Simulation summary

With DFT (PBEsol), we obtain for N at the Σ7 (111) twist grain boundary in fcc Cu (one solute atom per 1.16 nm²) (remark: the same calculation in r2SCAN missed its lab check) a segregation energy at the most stable site, relative to an interstitial site in bulk Cu (negative = favorable segregation) of -0.67 eV.
With ωB97X-D3(BJ), we obtain for gaseous Al((CH3)3CNH)F2 a permanent dipole moment of 2.92 D.